First-principles data

Q: What does r2SCAN+rVV10 give for cubic Li₂O(111)/tetragonal NbBO₄(100)?
A: The ideal work of separation is 1.45 J/m^2, the shortest distance across the interface is 1.74 angstrom and the interface dipole potential is -4.69 eV.

Task: estimate the r2SCAN+rVV10 result for cubic RbI(100)/cubic SiGe(110).
Answer: ideal work of separation 0.25 J/m^2, shortest distance across the interface 2.66 angstrom and interface dipole potential -0.99 eV

Q: What does r2SCAN+rVV10 give for trigonal Ba₃MgNb₂O₉(112̄0)/cubic Mg₂Sn(110)?
A: The ideal work of separation is 0.97 J/m^2, the shortest distance across the interface is 1.95 angstrom and the interface dipole potential is -0.43 eV.

Q: What does r2SCAN+rVV10 give for tetragonal Nb₅Te₄(110)/orthorhombic InS(010) (remark: this method failed a lab check: work of separation)?
A: The ideal work of separation is 0.76 J/m^2.